{"formula": "amorphous Ta2O5 film with TiN(001) top and bottom electrodes", "case": "model's 17 N atoms bonded to five Ti in the electrode in a stack", "xc": "PBEsol on r2SCAN geometries", "remark": "atoms' shifts narrowly missed their lab check; one small model of the interface", "mean initial-state N 1s binding energy shift relative to the electrode-interior average [eV]": -0.42, "N 1s ΔBE (initial state, min) vs. the electrode-interior average [eV]": -0.56, "N 1s ΔBE (initial state, max) vs. the electrode-interior average [eV]": -0.29}